Calculated properties

When gaseous tBu-dad (name: 1,4-di-tert-butyl-1,4-diazabutadiene) is calculated with ωB97X-D3(BJ), the C–H bond length is 1.102 Å, the shortest C–C bond distance is 1.484 Å, the maximum C-C bond length is 1.535 Å, the shortest C–N bond distance is 1.264 Å and the length of the longest C–N bond is 1.472 Å.
When gaseous SiMe2(OSiMe3)2 (name: octamethyltrisiloxane) is calculated with ωB97X-D3(BJ), the C–H bond length is 1.102 Å, the Si–C bond length is 1.868 Å, the shortest Si–O bond distance is 1.638 Å and the length of the longest Si–O bond is 1.650 Å.
When gaseous CF3CF=CH2⁺ (doublet, cation of: 2,3,3,3-tetrafluoropropene) is calculated with ωB97X-D3(BJ), the C–H bond length is 1.088 Å, the shortest C–C bond distance is 1.408 Å, the maximum C-C bond length is 1.552 Å, the shortest C–F bond distance is 1.269 Å and the length of the longest C–F bond is 1.321 Å.
We ran DFT (r2SCAN) on a near-interface H-decorated C_Si defect in the polar-face SiO₂/4H-SiC stack (3.2 Å into the 4H-SiC from interface 1, the Si face, (0001), of 4H-SiC against SiO2) (remark: one site in one model; the passivant doesn't stay bonded at the defect; this method missed its lab check) and found that its C–H bond length in charge state 0 is 1.121 Å, its harmonic C-H stretch frequency at charge 0 is 2537 1/cm, its anharmonic C-H stretch wavenumber, charge state 0 is 2116 1/cm, its harmonic C-D stretch wavenumber at charge state 0 is 1863 1/cm and its anharmonically corrected C-D stretch wavenumber for charge state 0 is 1652 1/cm.
When gaseous NHSiMe3 (name: trimethylsilylaminyl radical) is calculated with ωB97X-D3(BJ), the C–H bond length is 1.101 Å, the shortest Si–C bond distance is 1.864 Å, the length of the longest Si–C bond is 1.874 Å, the distance between Si and N is 1.768 Å and the N–H bond length is 1.024 Å.
When gaseous (CF3)2C=CH2⁻ (doublet, anion of: hexafluoroisobutene) is calculated with ωB97X-D3(BJ), the C–H bond length is 1.081 Å, the shortest C–C bond distance is 1.426 Å, the maximum C-C bond length is 1.454 Å, the shortest C–F bond distance is 1.363 Å and the length of the longest C–F bond is 1.398 Å.
When gaseous Me2S2⁻ (doublet, anion of: dimethyl disulfide) is calculated with ωB97X-D3(BJ), the C–H bond length is 1.094 Å, the C–S bond length is 1.809 Å and the S–S distance is 2.722 Å.
When gaseous C6H6 (name: benzene) is calculated with ωB97X-D3(BJ), the C–H bond length is 1.085 Å and the bonded C–C distance is 1.390 Å.
When gaseous CF3C≡CH⁻ (doublet, anion of: 3,3,3-trifluoropropyne) is calculated with ωB97X-D3(BJ) (remark: the ion is at best metastable), the C–H bond length is 1.095 Å, the shortest C–C bond distance is 1.291 Å, the maximum C-C bond length is 1.465 Å and the C–F bond length is 1.374 Å.
When gaseous SMe⁻ (singlet, anion of: methanethiyl radical) is calculated with ωB97X-D3(BJ), the C–H bond length is 1.098 Å and the distance between C and S is 1.823 Å.
When gaseous CH2NH2⁺ (singlet, cation of: aminomethyl radical) is calculated with ωB97X-D3(BJ), the C–H bond length is 1.087 Å, the distance between C and N is 1.272 Å and the N–H bond length is 1.018 Å.
When gaseous c-C6H12 (name: cyclohexane) is calculated with ωB97X-D3(BJ), the C–H bond length is 1.106 Å and the bonded C–C distance is 1.532 Å.
When gaseous CH2OH⁺ (singlet, cation of: hydroxymethyl radical) is calculated with ωB97X-D3(BJ), the C–H bond length is 1.093 Å, the distance between C and O is 1.245 Å and the O–H bond length is 0.982 Å.
We ran ωB97X-D3(BJ) on gaseous c-C5H10 (name: cyclopentane) and found that its C–H bond length is 1.102 Å, its shortest C–C bond distance is 1.534 Å and its maximum C-C bond length is 1.554 Å.
We ran ωB97X-D3(BJ) on gaseous MePO3H2 (name: methylphosphonic acid) and found that its C–H bond length is 1.090 Å, its distance between C and P is 1.784 Å, its shortest P–O bond distance is 1.468 Å, its length of the longest P–O bond is 1.603 Å and its O–H bond length is 0.964 Å.
We ran ωB97X-D3(BJ) on gaseous CH2SH (name: sulfanylmethyl radical) and found that its C–H bond length is 1.080 Å, its distance between C and S is 1.710 Å and its S–H bond length is 1.338 Å.
We ran ωB97X-D3(BJ) on gaseous CH3CCl3 (name: 1,1,1-trichloroethane) and found that its C–H bond length is 1.090 Å, its C–C distance is 1.515 Å and its C–Cl bond length is 1.772 Å.
We ran ωB97X-D3(BJ) on gaseous CH3OO⁺ (triplet, cation of: methylperoxyl radical) (remark: the ion is at best metastable) and found that its C–H bond length is 1.088 Å, its C–O bond length is 1.632 Å and its O–O distance is 1.201 Å.
We ran ωB97X-D3(BJ) on gaseous EtNH2 (name: ethylamine) and found that its C–H bond length is 1.095 Å, its C–C distance is 1.528 Å, its C–N bond length is 1.462 Å and its N–H bond length is 1.014 Å.
When gaseous C2H4⁺ (doublet, cation of: ethylene) is calculated with ωB97X-D3(BJ), the C–H bond length is 1.090 Å and the C–C distance is 1.394 Å.
We ran ωB97X-D3(BJ) on gaseous AcOMe (name: methyl acetate) and found that its C–H bond length is 1.091 Å, its shortest C–O bond distance is 1.203 Å, its length of the longest C–O bond is 1.432 Å and its bonded C–C distance is 1.505 Å.
When gaseous CH2=C=O (name: ketene) is calculated with ωB97X-D3(BJ), the C–H bond length is 1.080 Å, the C–C distance is 1.311 Å and the C–O bond length is 1.158 Å.
When gaseous hmds (name: bis(trimethylsilyl)aminyl radical) is calculated with ωB97X-D3(BJ), the C–H bond length is 1.102 Å, the shortest Si–C bond distance is 1.868 Å, the length of the longest Si–C bond is 1.876 Å and the Si–N bond length is 1.735 Å.
We ran ωB97X-D3(BJ) on gaseous HC3N⁺ (doublet, cation of: cyanoacetylene) and found that its C–H bond length is 1.080 Å, its shortest C–C bond distance is 1.232 Å, its maximum C-C bond length is 1.342 Å and its C–N bond length is 1.176 Å.
When gaseous CF3OCH3 (name: methyl trifluoromethyl ether) is calculated with ωB97X-D3(BJ), the C–H bond length is 1.091 Å, the shortest C–O bond distance is 1.339 Å, the length of the longest C–O bond is 1.435 Å, the shortest C–F bond distance is 1.329 Å and the length of the longest C–F bond is 1.349 Å.